triclinic InFeMg₃N₄ (P1) | r2SCAN meta-GGA | largest atomic moment: 3.30 μB | magnetisation: 0.00 T | lead of parallel spins over the best other order: -577 meV per magnetic atom
monoclinic IrAlO₃ (Pc) | r2SCAN meta-GGA (remark: the magnetic order is undecided) | largest atomic moment: 0.23 μB | size of the spin polarisation at Fermi level: 2 %
orthorhombic MoLi₄O₄ (Cmcm) | r2SCAN meta-GGA | largest atomic moment: 0.91 μB | magnetisation: 0.00 T | lead of parallel spins over the best other order: -20 meV per magnetic atom
hexagonal SnAlMn₄Ge (P6/mmm) | r2SCAN meta-GGA | largest atomic moment: 3.29 μB | magnetisation: 0.00 T | size of the spin polarisation at Fermi level: 0.00 % | lead of parallel spins over the best other order: -100 meV per magnetic atom
hexagonal Rh₆MnMo (P6̄m2) | r2SCAN+rVV10 | largest atomic moment: 3.75 μB | magnetisation: 0.00 T | size of the spin polarisation at Fermi level: 0.00 % | lead of parallel spins over the best other order: -155 meV per magnetic atom
orthorhombic Pt₂MoTi (Pmmn) | r2SCAN meta-GGA | largest atomic moment: 0.72 μB | magnetisation: 0.00 T | size of the spin polarisation at Fermi level: 0.00 % | lead of parallel spins over the best other order: -27 meV per magnetic atom
tetragonal FeMn₂Se₃ (P4/nmm) | r2SCAN meta-GGA | largest atomic moment: 4.32 μB | magnetisation: 0.00 T | size of the spin polarisation at Fermi level: 0.00 % | lead of parallel spins over the best other order: -116 meV per magnetic atom
orthorhombic ZnCu₄O₃ (Pmmm) | r2SCAN meta-GGA | largest atomic moment: 0.61 μB | magnetisation: 0.00 T | size of the spin polarisation at Fermi level: 16 % | lead of parallel spins over the best other order: -41 meV per magnetic atom
tetragonal SnGaV₂ (I4/mmm) | r2SCAN meta-GGA | largest atomic moment: 2.43 μB | magnetisation: 0.00 T | size of the spin polarisation at Fermi level: 0.00 % | lead of parallel spins over the best other order: -290 meV per magnetic atom
monoclinic Ni₂La₂O₅ (C2/c) | r2SCAN+U | largest atomic moment: 1.62 μB | magnetisation: 0.00 T | lead of parallel spins over the best other order: -25 meV per magnetic atom
NbMoO4 (I41md) | r2SCAN+U | largest atomic moment: 1.68 μB | magnetisation: 0.00 T | lead of parallel spins over the best other order: -7.2 meV per magnetic atom
TiIr2O7 (P21) | r2SCAN+rVV10 | largest atomic moment: 0.58 μB | magnetisation: 0.00 T | size of the spin polarisation at Fermi level: 0.00 % | lead of parallel spins over the best other order: -7 meV per magnetic atom
GaMoO3 (R-3) | HSE06 hybrid DFT | largest atomic moment: 1.74 μB | magnetisation: 0.65 T
monoclinic NiGdO₂ (C2/m) | HSE06 hybrid DFT | largest atomic moment: 6.88 μB | magnetisation: 0.00 T | lead of parallel spins over the best other order: -6 meV per magnetic atom
tetragonal tungsten dioxide (WO₂) (P4₂/mnm) | r2SCAN+U | largest atomic moment: 1.01 μB | magnetisation: 0.67 T | size of the spin polarisation at Fermi level: 100 % | lead of parallel spins over the best other order: 59.5 meV per magnetic atom
orthorhombic NiZnSrO₃ (Cmcm) | r2SCAN+U | largest atomic moment: 1.67 μB | magnetisation: 0.00 T | lead of parallel spins over the best other order: -15 meV per magnetic atom
monoclinic Ta₁₇CrN₉ (Cm) | r2SCAN meta-GGA | largest atomic moment: 2.18 μB | magnetisation: 0.00 T | size of the spin polarisation at Fermi level: 0.00 % | lead of parallel spins over the best other order: -34 meV per magnetic atom
YMo2Mn (P21/m) | r2SCAN meta-GGA | largest atomic moment: 3.82 μB | magnetisation: 0.00 T | size of the spin polarisation at Fermi level: 0.00 % | lead of parallel spins over the best other order: -116 meV per magnetic atom
SrSc3As3 (P4/mmm) | r2SCAN meta-GGA (remark: the magnetic order is undecided) | largest atomic moment: 0.06 μB | magnetisation: 0.04 T | size of the spin polarisation at Fermi level: 32 %
monoclinic ZrMnSe₃ (P2₁/m) | r2SCAN+rVV10 | largest atomic moment: 4.14 μB | magnetisation: 0.01 T | size of the spin polarisation at Fermi level: 36 % | lead of parallel spins over the best other order: -75 meV per magnetic atom
triclinic RuCu₂O₅ (P1) | HSE06 hybrid DFT | largest atomic moment: 1.50 μB | magnetisation: 0.14 T | lead of parallel spins over the best other order: -66 meV per magnetic atom
CrSn2O6 (Pca21) | r2SCAN+U+rVV10 (remark: the magnetic order is undecided) | largest atomic moment: 2.07 μB | magnetisation: 0.24 T | size of the spin polarisation at Fermi level: 100 % | lead of parallel spins over the best other order: 0.0 meV per magnetic atom
hexagonal Pd₇CoSi₄ (P6̄2m) | r2SCAN meta-GGA (remark: the magnetic order is undecided) | largest atomic moment: 1.65 μB | magnetisation: 0.03 T | size of the spin polarisation at Fermi level: 1 % | lead of parallel spins over the best other order: -5 meV per magnetic atom
orthorhombic Pt₅NiCo₃ (Cmcm) | r2SCAN meta-GGA | largest atomic moment: 2.26 μB | magnetisation: 0.88 T | size of the spin polarisation at Fermi level: 53 % | lead of parallel spins over the best other order: 11 meV per magnetic atom